We ran optB86b-vdW on an antiparallel CdI<sub>2</sub>-type ZnCl<sub>2</sub> bilayer sliding from AbC AcB to AbC BaC stacking (bottom-up stacking notation, uppercase anions) (remark: not checked against measurements) and found that its in-plane lattice constant held at the single-layer value is 3.540 Å, its change in the potential step ΔV = V(vacuum above) − V(vacuum below) is -3.2 mV, its switchable out-of-plane polarization P_2D (half the absolute change in dipole per area) is 0.014 pC/m, its max. interlayer shear stress is 226 MPa, its 2D elastic coefficient C11 for an individual layer is 44.8 N/m and its 2D elastic coefficient C12 for an individual layer is 16.6 N/m.
When the loss of one H atom from adsorbed CH<sub>3</sub>CH<sub>2</sub>OH to the Mo(110) surface, leaving CH<sub>3</sub>CH<sub>2</sub>O* and H*, at a chlorine precoverage of 8.9 atoms per nm² (lateral cell area: 1.12 nm²) is calculated with harmonic transition-state theory on r2SCAN+rVV10//rev-vdW-DF2 (remark: the same calculation in rev-vdW-DF2 missed its lab check on clean surfaces' barriers), the log₁₀ of the forward rate constant k<sub>f</sub> (s⁻¹) at 200 °C is 5.3, the log₁₀ of the forward rate constant k<sub>f</sub> (s⁻¹) at 300 °C is 6.2, the log₁₀ of the forward rate constant k<sub>f</sub> (s⁻¹) at 400 °C is 6.9 and the log10 of the unblocked reaction probability per gas-surface encounter at 300 °C (no blocking by the layer) is -6.7.
When an O atom (bonded to 2 In and 1 Ga; 3.16 Å from the defect) at an O vacancy (charge 0; the missing O was bonded to 1 In, 2 Ga and 1 Zn; nearest metals In at 1.6 Å, Ga at 1.7 Å, Ga at 2.3 Å, Zn at 2.8 Å and Ga at 3.4 Å) in amorphous indium gallium zinc oxide with an atomic ratio of In:Ga:Zn = 2:3:1 is calculated with HSE06 on r2SCAN geometries (remark: such values missed their lab check; a learned potential made the glass), the oxygen-17 quadrupolar coupling C_Q is 4.94 MHz.
We ran LAK on r2SCAN geometries on an In atom (bonded to 6 O at 2.09 to 2.34 Å) in In-Zn-O in the amorphous phase (In:Zn at. ratio 5:1) (defect-free quenched configuration #5) (remark: such values missed their lab check, which had only other elements; a learned potential made the glass) and found that its C_Q (e²qQ/h) of ¹¹⁵In is -145 MHz.
We ran RPBE//rev-vdW-DF2 on an adsorbed H atom on the Si-terminated NbSi<sub>2</sub>(10-12) surface precovered with 5.2 I atoms/nm² (lateral cell area: 1.53 nm²) (remark: the same calculation in rev-vdW-DF2 missed its lab check on clean surfaces) and found that its formation energy E<sub>f</sub> with respect to gaseous H<sub>2</sub> is -0.17 eV and its adsorption energy relative to that on the clean surface (positive = destabilized) is 0.14 eV.
When Si dissolved in Ru<sub>2</sub>Al<sub>3</sub> (space group I4/mmm, No. 139) (rich limits from the elemental reference phases or the onset of spontaneous vacancy formation, neglecting secondary compound phases) is calculated with r²SCAN (remark: this method missed its lab check), the activation energy for Al-vacancy-mediated diffusion at equilibrium under Ru-rich conditions, referenced to the most stable site is 3.17 eV and the equilibrium activation energy for diffusion by the Al vacancy mechanism, relative to its most stable site (Al-rich limit) is 4.44 eV.
When a Cl atom (bonded to Ta, and to Si of the surface; Cl-Ta 2.45 Å, Cl-surface Si 2.24 Å; one of 2 alike) of intact adsorbed TaCl5 on pristine β-Si<sub>3</sub>N<sub>4</sub>(0001) (adsorbed at a surface density of 0.67 × 10¹⁴ per cm²) is calculated with HSE06 ΔSCF on r2SCAN+rVV10 geometries (remark: its lab check passed, but had no case like this; the surface is metastable, as it has a lower form; partly dissociated, with a bond stretched by over 18%), the BE(Cl 2p3/2) relative to E<sub>vac</sub> of the surface prior to adsorption (single-line experimental calibration) is 206.10 eV.
When solid Cr(C14H24N)2 (C14H24N has SMILES Cc1c(C(C)(C)C)[n-]c(C(C)(C)C)c1C) (molecular crystal, space group P21/c, 4 formula units per primitive cell) is calculated with r2SCAN-D4//rev-vdW-DF2 (remark: the same calculation in rev-vdW-DF2 missed its lab check on differences between like compounds), the static sublimation energy without vibrational contributions is 111.8 kJ/mol, the sublimation enthalpy at 298 K, estimated as the static lattice energy magnitude minus 2RT is 106.8 kJ/mol and the ΔE<sub>disp</sub> (D4 part of the static sublimation energy) is 87.2 kJ/mol.
When the C–F complex (C<sub>Si</sub>–F<sub>C</sub>) in 4H-SiC (4H, q = +2, Cs symmetry) is calculated with RPBE at r2SCAN's lattice, the average C–C bond length over 3 bonds to the defect C is 1.555 Å and the average distance between the defect F atom and 2 neighboring Si atoms is 1.958 Å.
We ran optB86b-vdW on r2SCAN geometries on Ni incorporated on the N sublattice in NbN (space group P-6m2, No. 187) (rich limits from the elemental reference phases or the onset of spontaneous vacancy formation, neglecting secondary compound phases) (remark: not checked against measurements) and found that its heat of solution of bulk nickel at the Nb-rich limit is 4.53 eV and its heat of solution of bulk nickel at the N-rich limit is 7.20 eV.
We ran r2SCAN+rVV10 on a bilayer of GaSe-type Ga2SSe (Se-Ga-Ga-S from the bottom) on GaSe sliding from AbbA BaaB to AbbA CbbC stacking (stacking listed bottom to top, anions in uppercase, layers strained to a common in-plane lattice constant) (remark: not checked against measurements; the shear stress is rough) and found that its peak interlayer shear stress (out of AbbA BaaB stacking) is 266 MPa.
When an O atom (bonded to 3 In and 1 Zn; to 3 In without the defect; 3.66 Å from the defect) at interstitial H (charge -1; as H on metal; nearest metals In at 1.9 Å, In at 2.0 Å, Zn at 2.7 Å, Ga at 2.9 Å and In at 3.4 Å) in amorphous indium gallium zinc oxide with an atomic ratio of In:Ga:Zn = 3:1:1 is calculated with r²SCAN (remark: such values missed their lab check; a learned potential made the glass; usually not the lowest form at this charge; the sign means little, as η is near 1), the oxygen-17 quadrupolar coupling C_Q is -4.08 MHz and the asymmetry parameter η of the electric field gradient tensor is 0.96.
When the gas-phase protolysis Rh(hfac)(CO)2 + CH3CH(CH3)OH → Rh(CH3CH(CH3)O)(CO)2 + Hhfac (Hhfac: hexafluoroacetylacetone (enol), hfac: hexafluoroacetylacetonate) is calculated with ωB97X-D3(BJ), the reaction entropy change ΔS at 298 K and a pressure of 1 bar is 11.1 J/(mol K) and the reaction zero-point energy change ΔE<sub>ZPE</sub> is -5.2 kJ/mol.
When S hopping between interstitial positions in sinoite (Si<sub>2</sub>N<sub>2</sub>O) (path: the lowest for long-range travel along one line, charge 0) is calculated with GGA-PBEsol (remark: not checked against measurements), the diffusion energy barrier is 0.70 eV.
We ran r2SCAN+rVV10 on Ti(NMe2)4 adsorbed on a free monolayer of WS2 (molecularly adsorbed at 0.72 per nm²) and found that its min. nonbonded d(H···S), H in adsorbate, S in surface is 2.78 Å and its largest Ti-N bond length change, adsorbed minus free molecule is -0.015 Å.
When an I atom (in H2ISi; bonded to Si) of reacted SiH2I2 (split into ClH2ISi (with Cl from the slab, with no bond to the surface) and I (on Ge)) on chlorine-passivated Si<sub>0.5</sub>Ge<sub>0.5</sub>(100)-2×1 surface (one Cl on each dimer atom) (adsorbed at a surface density of 0.82 × 10¹⁴ per cm²) is calculated with r2SCAN ΔSCF on r2SCAN+rVV10 geometries (remark: its lab check passed, but had no case like this; one random arrangement of the alloy; other products may be lower), the BE(I 3d5/2) relative to E<sub>vac</sub> of the surface prior to adsorption (single-line experimental calibration) is 625.71 eV.